With MACE-MPA-0+D3(BJ) (machine-learned potential), we obtain for monoclinic POFCl2 (P2_1/c, monoclinic) (at a pressure of 4 GPa) a lowest optical-branch frequency at the BZ center (negative for an imaginary mode) of 60.40 cm^-1.
Calculations on rhombohedral Mo2SSeTe2 (R3m, rhombohedral) with rVV10 yield a lowest optical-branch frequency at the BZ center (negative for an imaginary mode) of 25.54 cm^-1.
Calculations on monoclinic AgCuIn2S2Te2 (C2, monoclinic) with PBEsol yield a lowest optical-branch frequency at the BZ center (negative for an imaginary mode) of 37.32 cm^-1.
Calculations on orthorhombic Mg2SnZnO4 (Pmm2, orthorhombic) with PBEsol yield a lowest optical-branch frequency at the BZ center (negative for an imaginary mode) of 92.44 cm^-1, a ⟨ε∞⟩ of 6.049 and a zero-frequency electronic refractive index (directional average) of 2.459.
Calculations on cubic CdBi3N (Pm-3m, cubic) with optB88-vdW yield a lowest optical-branch frequency at the BZ center (negative for an imaginary mode) of -144.9 cm^-1.
With r2SCAN, we obtain for tetragonal Co4NiPd3Si4 (I-42m, tetragonal) (remark: doubtful) a lowest optical-branch frequency at the BZ center (negative for an imaginary mode) of 15.48 cm^-1.
Calculations on FeAsTe (P21/c) with PET-OMat-S (machine-learned potential) yield a lowest optical-branch frequency at the BZ center (negative for an imaginary mode) of 91.43 cm^-1.
With PBEsol, we obtain for Mg3La (Pm-3m) a lowest optical-branch frequency at the BZ center (negative for an imaginary mode) of 126.2 cm^-1.